Task: estimate the PBEsol result for monoclinic AlMn2Nb2 in C2/m, #12.
Answer: crystallographic density Dx 7.67 g cm⁻³, decomposition energy ΔEd (compound minus competing phases) 37 meV/atom and N(EF) 0.89 per eV per atom

Task: estimate the r2SCAN result for orthorhombic TaY2O5 in Pnma, #62.
Answer: crystallographic density Dx 6.71 g cm⁻³, decomposition energy ΔEd (compound minus competing phases) 124 meV/atom and atomization energy per atom 7.28 eV atom⁻¹

Q: What does r2SCAN give for monoclinic Ga2Zn2O5 in C2/m, #12?
A: The crystallographic density Dx is 6.27 g cm⁻³, the decomposition energy ΔEd (compound minus competing phases) is 51 meV/atom and the atomization energy per atom is 4.41 eV atom⁻¹.

Task: estimate the r2SCAN+U result for AgMg3Fe2O4(BO3)2 in Pbam.
Answer: crystallographic density Dx 4.40 g cm⁻³ and decomposition energy ΔEd (compound minus competing phases) 43 meV/atom

Q: What does r2SCAN+U+rVV10 give for orthorhombic Cu4GeO6 in C222, #21?
A: The crystallographic density Dx is 5.72 g cm⁻³.

Task: estimate the r2SCAN result for In4C3 in I-43d.
Answer: crystallographic density Dx 6.12 g cm⁻³ and atomization energy per atom 3.69 eV atom⁻¹

Task: estimate the PBEsol result for hexagonal Be4MoTi in P6_3/mmc, #194.
Answer: crystallographic density Dx 4.77 g cm⁻³, decomposition energy ΔEd (compound minus competing phases) 14 meV/atom and N(EF) 0.50 per eV per atom

Q: What does r2SCAN+U give for Lu4FeSbO10 in Pm?
A: The crystallographic density Dx is 8.64 g cm⁻³ and the decomposition energy ΔEd (compound minus competing phases) is 28 meV/atom.

Task: estimate the r2SCAN result for tetragonal GaBe2Ni4Mn in P4/mmm, #123.
Answer: crystallographic density Dx 7.42 g cm⁻³, decomposition energy ΔEd (compound minus competing phases) 113 meV/atom, atomization energy per atom 4.35 eV atom⁻¹ and N(EF) 0.36 per eV per atom

Q: What does r2SCAN give for monoclinic BaSiBi2 in P2_1, #4?
A: The crystallographic density Dx is 6.96 g cm⁻³, the decomposition energy ΔEd (compound minus competing phases) is 155 meV/atom, the atomization energy per atom is 3.26 eV atom⁻¹ and the N(EF) is 0.16 per eV per atom.

Q: What does r2SCAN+U give for monoclinic ferric oxide in C2/m, #12?
A: The crystallographic density Dx is 4.81 g cm⁻³.
In the lab, Fe2O3 (R-3c) shows a density of 5.25 g/cm³ (288 to 293 K).

Task: estimate the r2SCAN result for orthorhombic Al2Zn2HgNb2Si2 in Cmcm, #63.
Answer: crystallographic density Dx 7.04 g cm⁻³, decomposition energy ΔEd (compound minus competing phases) 88 meV/atom, atomization energy per atom 3.91 eV atom⁻¹ and N(EF) 0.29 per eV per atom

Task: estimate the r2SCAN result for rhombohedral Sn2Ba2Te in R-3m, #166.
Answer: crystallographic density Dx 5.47 g cm⁻³, decomposition energy ΔEd (compound minus competing phases) 13 meV/atom, atomization energy per atom 3.83 eV atom⁻¹ and N(EF) 0.05 per eV per atom

Task: estimate the r2SCAN+U result for orthorhombic FeLi2O3 in Cmc2_1, #36.
Answer: crystallographic density Dx 3.05 g cm⁻³ and decomposition energy ΔEd (compound minus competing phases) 121 meV/atom

Task: estimate the r2SCAN+U result for orthorhombic vanadium sesquioxide in Ibca, #73.
Answer: crystallographic density Dx 4.78 g cm⁻³ and decomposition energy ΔEd (compound minus competing phases) -46 meV/atom
As measured, V2O3 (R-3c) has a density of 4.98 g/cm³.

Task: estimate the r2SCAN+U result for monoclinic Cd4CuO5 in P2_1/c, #14.
Answer: crystallographic density Dx 7.96 g cm⁻³ and decomposition energy ΔEd (compound minus competing phases) 56 meV/atom

Q: What does r2SCAN give for tetragonal Sn3Nb2Zr3 in I4/m, #87?
A: The crystallographic density Dx is 8.02 g cm⁻³, the atomization energy per atom is 5.37 eV atom⁻¹ and the N(EF) is 0.587 per eV per atom.

Task: estimate the r2SCAN+rVV10 result for monoclinic CdHgO2 in P2_1/c, #14.
Answer: crystallographic density Dx 9.97 g cm⁻³, decomposition energy ΔEd (compound minus competing phases) 67 meV/atom and atomization energy per atom 2.77 eV atom⁻¹

Q: What does r2SCAN give for trigonal PdSiTeO6 in P312, #149?
A: The crystallographic density Dx is 6.06 g cm⁻³, the decomposition energy ΔEd (compound minus competing phases) is 92 meV/atom and the atomization energy per atom is 4.58 eV atom⁻¹.

Task: estimate the r2SCAN+rVV10 result for monoclinic Sb2SiS5 in C2, #5.
Answer: crystallographic density Dx 3.15 g cm⁻³, decomposition energy ΔEd (compound minus competing phases) 61 meV/atom and atomization energy per atom 3.64 eV atom⁻¹

Task: estimate the r2SCAN+rVV10 result for orthorhombic SnGaSbSe5 in Pnma, #62.
Answer: crystallographic density Dx 5.24 g cm⁻³, decomposition energy ΔEd (compound minus competing phases) 89 meV/atom and atomization energy per atom 3.23 eV atom⁻¹

Q: What does r2SCAN+rVV10 give for rhombohedral Sn2BaAs2 in R-3m, #166?
A: The crystallographic density Dx is 5.97 g cm⁻³, the decomposition energy ΔEd (compound minus competing phases) is -21 meV/atom, the atomization energy per atom is 3.72 eV atom⁻¹ and the N(EF) is 0.01 per eV per atom.

Task: estimate the r2SCAN+U result for orthorhombic CrGe2O6 in Fdd2, #43.
Answer: crystallographic density Dx 5.78 g cm⁻³ and decomposition energy ΔEd (compound minus competing phases) 21 meV/atom

Task: estimate the r2SCAN result for tetragonal BiW5Nb4 in P4/m, #83.
Answer: crystallographic density Dx 14.27 g cm⁻³, decomposition energy ΔEd (compound minus competing phases) 177 meV/atom, atomization energy per atom 6.67 eV atom⁻¹ and N(EF) 0.48 per eV per atom